With r2SCAN, we obtain for MoGeC₂ (R3m) a formation energy from the elements of 0.54 eV per atom.

With PBEsol, we obtain for fluorite-type SrCl2 (Fm-3m) a formation energy from the elements of -2.58 eV per atom. Measurements on it find a formation enthalpy of -828 kJ/mol, or -2.86 eV/atom (standard enthalpy, from Born-Haber cycle data).